Relaxed structures from a DFT study of CCCC(CF3)O adsorbed on Al/Cu-terminated θ-CuAl2(101)

They can include metastable forms and reference structures, such as a clean host or a free molecule. Learned potentials proposed many of the starting structures, and made any amorphous part.

A slab (Al48C5Cu24F3O), relaxed in rev-vdW-DF2 with the first 30 atoms held:
81
Lattice="12.0884 0 0 -3.0221 11.6434 0 0 0 25" pbc="T T F"
Al 3.979 2.763 6
Al 10.023 2.763 6
Al 0.957 6.644 6
Al 7.001 6.644 6
Al -2.065 10.525 6
Al 3.979 10.525 6
Cu 0 1.254 6.348
Cu 6.044 1.254 6.348
Cu 3.022 5.135 6.348
Cu 9.066 5.135 6.348
Cu 0 9.016 6.348
Cu 6.044 9.016 6.348
Al 0.957 3.626 6.696
Al 7.001 3.626 6.696
Al 3.979 7.507 6.696
Al 10.023 7.507 6.696
Al 0.957 11.388 6.696
Al 7.001 11.388 6.696
Al 2.065 1.235 7.896
Al 8.11 1.235 7.896
Al -0.957 5.116 7.896
Al 5.088 5.116 7.896
Al 2.065 8.997 7.896
Al 8.11 8.997 7.896
Cu 3.022 3.607 8.244
Cu 9.066 3.607 8.244
Cu 0 7.488 8.244
Cu 6.044 7.488 8.244
Cu 3.022 11.369 8.244
Cu 9.066 11.369 8.244
Al 5.07 2.083 8.577
Al 11.109 2.061 8.574
Al 2.019 5.954 8.622
Al 8.078 5.974 8.614
Al 5.075 9.848 8.57
Al -0.962 9.862 8.567
Al 6.998 3.565 9.701
Al 3.98 7.473 9.722
Al 10.033 7.478 9.748
Al 0.967 11.338 9.746
Al 7.027 11.299 9.723
Al 0.957 3.542 9.761
Cu 9.06 1.983 10.122
Cu 3.01 2.06 10.15
Cu 3.017 9.803 10.117
Cu 9.078 9.825 10.117
Cu -0.082 5.91 10.206
Cu 6.039 5.978 10.261
Al 7.01 8.338 10.442
Al 7.066 0.407 10.473
Al 1.004 0.491 10.471
Al 10.069 4.251 10.506
Al 3.962 4.407 10.525
Al 0.96 8.288 10.476
Al 5.053 1.899 11.624
Al -0.938 9.817 11.629
Al 11.107 1.882 11.651
Al 1.999 5.944 11.663
Al 5.013 9.685 11.728
Cu 6.022 4.137 11.917
Cu 9.116 0.334 12.003
Cu 3.059 0.432 12.029
Cu 0.115 4.262 12.042
Cu 2.971 8.249 12.006
Cu 9.211 8.341 12.035
Al 7.792 6.399 12.15
C 9.228 4.813 12.236
Al 7.767 2.329 12.322
Al 1.718 10.354 12.347
Al 1.658 2.437 12.398
Al -1.52 6.319 12.356
Al 4.605 6.568 12.423
Al 7.738 10.264 12.36
C 8.153 4.24 12.94
C 7.149 5.126 13.5
O 4.946 5.853 14.037
C 5.902 4.903 14.083
F 4.375 3.277 14.941
F 6.513 2.819 15.082
C 5.602 3.83 15.117
F 5.629 4.351 16.365

A slab (Al48C5Cu24F3O), relaxed in rev-vdW-DF2 with the first 30 atoms held:
81
Lattice="12.0884 0 0 -3.0221 11.6434 0 0 0 25" pbc="T T F"
Al 3.979 2.763 6
Al 10.023 2.763 6
Al 0.957 6.644 6
Al 7.001 6.644 6
Al -2.065 10.525 6
Al 3.979 10.525 6
Cu 0 1.254 6.348
Cu 6.044 1.254 6.348
Cu 3.022 5.135 6.348
Cu 9.066 5.135 6.348
Cu 0 9.016 6.348
Cu 6.044 9.016 6.348
Al 0.957 3.626 6.696
Al 7.001 3.626 6.696
Al 3.979 7.507 6.696
Al 10.023 7.507 6.696
Al 0.957 11.388 6.696
Al 7.001 11.388 6.696
Al 2.065 1.235 7.896
Al 8.11 1.235 7.896
Al -0.957 5.116 7.896
Al 5.088 5.116 7.896
Al 2.065 8.997 7.896
Al 8.11 8.997 7.896
Cu 3.022 3.607 8.244
Cu 9.066 3.607 8.244
Cu 0 7.488 8.244
Cu 6.044 7.488 8.244
Cu 3.022 11.369 8.244
Cu 9.066 11.369 8.244
Al 5.078 2.091 8.596
Al 11.111 2.081 8.585
Al 8.06 5.94 8.559
Al 2.048 5.955 8.617
Al -0.985 9.835 8.6
Al 5.08 9.862 8.583
Al 0.979 3.544 9.726
Al 9.971 7.438 9.729
Al 3.978 7.495 9.719
Al 0.973 11.338 9.747
Al 7.017 11.344 9.738
Al 7.012 3.573 9.783
Cu 9.052 2.04 10.136
Cu 3.031 9.834 10.141
Cu 3.01 2.039 10.15
Cu -0.027 5.935 10.174
Cu 6.001 5.934 10.155
Cu 9.044 9.79 10.164
Al 1.028 8.338 10.424
Al 0.949 0.511 10.493
Al 7.005 0.517 10.487
Al 4.005 4.373 10.538
Al 6.988 8.263 10.479
Al 10.024 4.387 10.56
Al 8.098 5.878 11.574
Al 5.038 1.981 11.667
Al 11.081 1.985 11.654
Al 2.074 5.932 11.665
Al -1.017 9.814 11.679
Al 5.026 9.754 11.71
Cu 3.041 0.416 12.029
Cu 9.071 0.424 12.021
Cu 0.097 4.268 11.958
Cu 3 8.258 12.045
Cu 6.056 4.28 12.118
Cu 9.056 8.208 12.063
Al -0.728 7.14 12.198
Al 4.779 6.691 12.295
Al 7.701 10.33 12.306
Al 1.662 2.462 12.368
Al 7.716 2.479 12.361
Al 1.742 10.381 12.369
C 6.256 5.955 13.383
C 8.706 6.818 13.549
C 7.39 6.41 13.737
O -1.042 6.5 13.868
C 9.802 6.364 14.268
F 9.873 4.217 15.253
C 9.694 5.539 15.548
F 8.497 5.662 16.15
F -1.441 5.889 16.434

A slab (Al48C5Cu24F3O), relaxed in rev-vdW-DF2 with the first 30 atoms held:
81
Lattice="12.0884 0 0 -3.0221 11.6434 0 0 0 25" pbc="T T F"
Al 3.979 2.763 6
Al 10.023 2.763 6
Al 0.957 6.644 6
Al 7.001 6.644 6
Al -2.065 10.525 6
Al 3.979 10.525 6
Cu 0 1.254 6.348
Cu 6.044 1.254 6.348
Cu 3.022 5.135 6.348
Cu 9.066 5.135 6.348
Cu 0 9.016 6.348
Cu 6.044 9.016 6.348
Al 0.957 3.626 6.696
Al 7.001 3.626 6.696
Al 3.979 7.507 6.696
Al 10.023 7.507 6.696
Al 0.957 11.388 6.696
Al 7.001 11.388 6.696
Al 2.065 1.235 7.896
Al 8.11 1.235 7.896
Al -0.957 5.116 7.896
Al 5.088 5.116 7.896
Al 2.065 8.997 7.896
Al 8.11 8.997 7.896
Cu 3.022 3.607 8.244
Cu 9.066 3.607 8.244
Cu 0 7.488 8.244
Cu 6.044 7.488 8.244
Cu 3.022 11.369 8.244
Cu 9.066 11.369 8.244
Al 5.067 2.081 8.585
Al 11.122 2.091 8.596
Al 2.016 5.94 8.558
Al 8.093 5.955 8.617
Al 5.06 9.835 8.6
Al -0.964 9.862 8.583
Al 7.023 3.543 9.725
Al 3.927 7.438 9.729
Al 10.023 7.495 9.719
Al 0.973 11.343 9.738
Al 7.017 11.338 9.747
Al 0.968 3.573 9.784
Cu 3.008 2.04 10.136
Cu 9.075 9.834 10.142
Cu 9.054 2.039 10.15
Cu -0.043 5.934 10.156
Cu 6.017 5.935 10.173
Cu 3 9.79 10.164
Al 7.072 8.338 10.424
Al 0.961 0.516 10.487
Al 6.993 0.511 10.493
Al 10.05 4.373 10.537
Al 0.944 8.263 10.479
Al 3.98 4.386 10.56
Al 2.055 5.878 11.572
Al 5.037 1.984 11.653
Al 11.082 1.981 11.667
Al 8.119 5.932 11.665
Al -1.018 9.754 11.71
Al 5.027 9.814 11.68
Cu 3.027 0.423 12.021
Cu 9.086 0.416 12.028
Cu 6.142 4.267 11.958
Cu 9.044 8.258 12.045
Cu 0.013 4.28 12.117
Cu 3.013 8.208 12.063
Al 5.317 7.14 12.197
Al -1.266 6.691 12.296
Al 1.657 10.33 12.306
Al 1.671 2.477 12.362
Al 7.707 2.462 12.368
Al 7.787 10.381 12.369
C 0.212 5.954 13.384
C 2.662 6.815 13.547
C 1.347 6.407 13.736
O 5.003 6.493 13.865
C 3.759 6.357 14.264
F 3.73 4.193 15.213
C 3.642 5.518 15.534
F 2.472 5.702 16.174
F 4.639 5.793 16.396

A slab (Al48C5Cu24F3O), relaxed in rev-vdW-DF2 with the first 30 atoms held:
81
Lattice="12.0884 0 0 -3.0221 11.6434 0 0 0 25" pbc="T T F"
Al 3.979 2.763 6
Al 10.023 2.763 6
Al 0.957 6.644 6
Al 7.001 6.644 6
Al -2.065 10.525 6
Al 3.979 10.525 6
Cu 0 1.254 6.348
Cu 6.044 1.254 6.348
Cu 3.022 5.135 6.348
Cu 9.066 5.135 6.348
Cu 0 9.016 6.348
Cu 6.044 9.016 6.348
Al 0.957 3.626 6.696
Al 7.001 3.626 6.696
Al 3.979 7.507 6.696
Al 10.023 7.507 6.696
Al 0.957 11.388 6.696
Al 7.001 11.388 6.696
Al 2.065 1.235 7.896
Al 8.11 1.235 7.896
Al -0.957 5.116 7.896
Al 5.088 5.116 7.896
Al 2.065 8.997 7.896
Al 8.11 8.997 7.896
Cu 3.022 3.607 8.244
Cu 9.066 3.607 8.244
Cu 0 7.488 8.244
Cu 6.044 7.488 8.244
Cu 3.022 11.369 8.244
Cu 9.066 11.369 8.244
Al 5.064 2.09 8.586
Al 11.085 2.078 8.565
Al 2.025 5.963 8.607
Al 8.095 5.954 8.632
Al 5.049 9.835 8.558
Al -0.953 9.857 8.585
Al 0.95 3.566 9.675
Al 7.009 3.557 9.736
Al 10.04 7.49 9.738
Al 6.997 11.343 9.727
Al 0.963 11.357 9.731
Al 3.971 7.439 9.81
Cu 9.021 2.026 10.131
Cu 3.011 2.074 10.135
Cu 5.998 5.912 10.133
Cu 9.085 9.84 10.143
Cu -0.043 5.942 10.223
Cu 3.007 9.802 10.176
Al 7.12 8.305 10.385
Al 0.97 0.532 10.495
Al 6.945 0.552 10.5
Al 9.948 4.372 10.502
Al 1.021 8.217 10.532
Al 3.902 4.493 10.632
Al 5.17 9.869 11.473
Al 11.032 1.898 11.682
Al 5.027 2.066 11.664
Al -0.958 9.767 11.658
Al 8.143 5.909 11.77
Cu -0.145 4.135 11.898
Al 1.851 5.644 11.865
Cu 9.054 0.441 12.037
Cu 3.008 0.483 12.019
Cu 6.129 4.341 11.995
Cu 9.072 8.249 12.024
Cu 3.215 8.393 12.123
Al 1.703 2.619 12.314
Al 5.693 7.06 12.291
Al 1.688 10.431 12.305
Al 7.839 10.445 12.345
Al 7.72 2.537 12.352
Al -1.249 6.593 12.36
C 4.328 7.298 13.605
C 1.81 6.569 13.672
C 3.111 7.027 13.818
O -0.549 6.559 14.006
C 0.685 6.86 14.39
F 0.114 8.876 15.491
C 0.691 7.654 15.689
F 1.937 7.87 16.158
F -0.018 7.028 16.653

A slab (Al48C5Cu24F3O), relaxed in rev-vdW-DF2 with the first 30 atoms held:
81
Lattice="12.0884 0 0 -3.0221 11.6434 0 0 0 25" pbc="T T F"
Al 3.979 2.763 6
Al 10.023 2.763 6
Al 0.957 6.644 6
Al 7.001 6.644 6
Al -2.065 10.525 6
Al 3.979 10.525 6
Cu 0 1.254 6.348
Cu 6.044 1.254 6.348
Cu 3.022 5.135 6.348
Cu 9.066 5.135 6.348
Cu 0 9.016 6.348
Cu 6.044 9.016 6.348
Al 0.957 3.626 6.696
Al 7.001 3.626 6.696
Al 3.979 7.507 6.696
Al 10.023 7.507 6.696
Al 0.957 11.388 6.696
Al 7.001 11.388 6.696
Al 2.065 1.235 7.896
Al 8.11 1.235 7.896
Al -0.957 5.116 7.896
Al 5.088 5.116 7.896
Al 2.065 8.997 7.896
Al 8.11 8.997 7.896
Cu 3.022 3.607 8.244
Cu 9.066 3.607 8.244
Cu 0 7.488 8.244
Cu 6.044 7.488 8.244
Cu 3.022 11.369 8.244
Cu 9.066 11.369 8.244
Al 5.071 2.068 8.614
Al 11.124 2.084 8.576
Al 2.041 5.966 8.598
Al 8.096 5.957 8.606
Al -0.963 9.852 8.591
Al 5.098 9.86 8.616
Al 6.999 3.582 9.722
Al 10.018 7.452 9.723
Al 0.947 3.59 9.774
Al 3.989 7.455 9.753
Al 0.974 11.317 9.765
Al 7.033 11.35 9.829
Cu 2.996 2.036 10.149
Cu 9.047 2.037 10.117
Cu 6.028 5.931 10.148
Cu 9.059 9.801 10.127
Cu -0.016 5.949 10.188
Cu 3.027 9.819 10.151
Al 0.953 0.471 10.529
Al 4.002 4.366 10.511
Al 10.026 4.413 10.465
Al 0.979 8.285 10.496
Al 7.003 8.263 10.487
Al 7.038 0.515 10.55
Al 11.069 1.986 11.619
Al 5.069 2.018 11.694
Al 2.044 5.872 11.651
Al 8.096 5.883 11.697
Al -1.025 9.746 11.699
Al 5.056 9.759 11.67
Cu 3.054 0.415 12.032
Cu 6.058 4.342 12.042
Cu 3.048 8.196 12.033
Cu 9.076 8.168 11.98
Cu -0.031 4.318 12.066
Cu 9.115 0.412 12.196
Al 1.684 2.529 12.318
Al 7.841 2.762 12.269
Al 4.707 6.434 12.356
Al -1.008 6.835 12.374
Al 7.704 10.182 12.385
Al 1.683 10.287 12.362
C 9.499 2.049 13.288
C 10.11 3.103 13.689
C 10.817 4.277 13.68
O -0.829 6.548 14.162
C -1.326 5.368 14.507
F 8.987 6.238 15.811
C 10.054 5.397 15.855
F 9.597 4.181 16.222
F -1.205 5.841 16.825
